| crystal | space group | method | result |
|---|---|---|---|
| monoclinic K2Mo3As4O20 | No. 15 | r2SCAN shifted to the HSE06 gap | long-wavelength refractive index 1.84; high-frequency dielectric constant 3.39; n at 589 nm 1.88; optical anisotropy Δn in the long-wavelength limit 0.137; optical birefringence at 589 nm 0.149; Abbe number (ν_d) 30 |
| Fr2RaNb2O7 | C2/m | r2SCAN shifted to the HSE06 gap | long-wavelength refractive index 2.05; high-frequency dielectric constant 4.21; n at 589 nm 2.10; optical anisotropy Δn in the long-wavelength limit 0.116; optical birefringence at 589 nm 0.127; Abbe number (ν_d) 29 |
| monoclinic KLiSrCl4 | No. 11 | r2SCAN+rVV10 shifted to the HSE06 gap | long-wavelength refractive index 1.64; high-frequency dielectric constant 2.69; n at 589 nm 1.66; optical anisotropy Δn in the long-wavelength limit 0.018; optical birefringence at 589 nm 0.018; Abbe number (ν_d) 49 |
| monoclinic Na3Mg2WO6 | No. 12 | r2SCAN+U shifted to the HSE06 gap | long-wavelength refractive index 1.91; high-frequency dielectric constant 3.64; n at 589 nm 1.91; optical anisotropy Δn in the long-wavelength limit 0.100; optical birefringence at 589 nm 0.306; photon energy at which the direct absorption coefficient reaches 1 μm⁻¹ 1.86 eV |
| CoSb2O3Cl2 | P-1 | r2SCAN+U+rVV10 shifted to the HSE06 gap | long-wavelength refractive index 2.07; high-frequency dielectric constant 4.30; n at 589 nm 2.14; optical anisotropy Δn in the long-wavelength limit 0.157; optical birefringence at 589 nm 0.193; Abbe number (ν_d) 21 |
| HgMoO4 | C2/c | r2SCAN shifted to the HSE06 gap | long-wavelength refractive index 2.26; high-frequency dielectric constant 5.09; n at 589 nm 2.34; optical anisotropy Δn in the long-wavelength limit 0.278; optical birefringence at 589 nm 0.320; Abbe number (ν_d) 20 |
| triclinic C13H10N2O3 | No. 2 | r2SCAN+rVV10 shifted to the HSE06 gap | long-wavelength refractive index 1.87; high-frequency dielectric constant 3.49; n at 589 nm 1.99; optical anisotropy Δn in the long-wavelength limit 0.463; optical birefringence at 589 nm 0.685; photon energy at which the direct absorption coefficient reaches 1 μm⁻¹ 2.84 eV |
| tetragonal Na5LuW4O16 | No. 88 | r2SCAN shifted to the HSE06 gap | long-wavelength refractive index 1.85; high-frequency dielectric constant 3.42; n at 589 nm 1.88; optical anisotropy Δn in the long-wavelength limit 0.003; optical birefringence at 589 nm 0.004; Abbe number (ν_d) 38 |
| trigonal CsCaTmCl6 | No. 149 | r2SCAN+rVV10 shifted to the HSE06 gap | long-wavelength refractive index 1.60; high-frequency dielectric constant 2.56; n at 589 nm 1.62; optical anisotropy Δn in the long-wavelength limit 0.003; optical birefringence at 589 nm 0.003; Abbe number (ν_d) 46 |
| tetragonal NiTiMoO6 | No. 102 | r2SCAN+U shifted to the HSE06 gap | long-wavelength refractive index 2.61; high-frequency dielectric constant 6.80; n at 589 nm 2.85; optical anisotropy Δn in the long-wavelength limit 0.057; optical birefringence at 589 nm 0.020; photon energy at which the direct absorption coefficient reaches 1 μm⁻¹ 2.83 eV |
| monoclinic Pb3In2Cl8 | No. 12 | r2SCAN+rVV10 shifted to the HSE06 gap | long-wavelength refractive index 2.03; high-frequency dielectric constant 4.13; n at 589 nm 2.14; optical anisotropy Δn in the long-wavelength limit 0.014; optical birefringence at 589 nm 0.033; Abbe number (ν_d) 12 |
| CeBr2Cl | P21/m | r2SCAN+U shifted to the HSE06 gap | long-wavelength refractive index 1.88; high-frequency dielectric constant 3.53; n at 589 nm 1.91; optical anisotropy Δn in the long-wavelength limit 0.061; optical birefringence at 589 nm 0.066; Abbe number (ν_d) 41 |
| orthorhombic TlBaVO4 | No. 62 | r2SCAN shifted to the HSE06 gap | long-wavelength refractive index 2.07; high-frequency dielectric constant 4.28; n at 589 nm 2.13; optical anisotropy Δn in the long-wavelength limit 0.028; optical birefringence at 589 nm 0.033; Abbe number (ν_d) 25 |
| monoclinic Rb2GaTiCl6 | No. 12 | r2SCAN+U+rVV10 shifted to the HSE06 gap | long-wavelength refractive index 1.87; high-frequency dielectric constant 3.48; n at 589 nm 1.95; optical anisotropy Δn in the long-wavelength limit 0.034; optical birefringence at 589 nm 0.057; Abbe number (ν_d) 12 |
| orthorhombic Tm3InS6 | No. 58 | r2SCAN shifted to the HSE06 gap | long-wavelength refractive index 2.67; high-frequency dielectric constant 7.11; n at 589 nm 2.87; optical anisotropy Δn in the long-wavelength limit 0.091; optical birefringence at 589 nm 0.139; photon energy at which the direct absorption coefficient reaches 1 μm⁻¹ 2.51 eV |
| monoclinic SrBi(BF4)F6 | No. 14 | r2SCAN shifted to the HSE06 gap | long-wavelength refractive index 1.46; high-frequency dielectric constant 2.12; n at 589 nm 1.47; optical anisotropy Δn in the long-wavelength limit 0.016; optical birefringence at 589 nm 0.017; Abbe number (ν_d) 51 |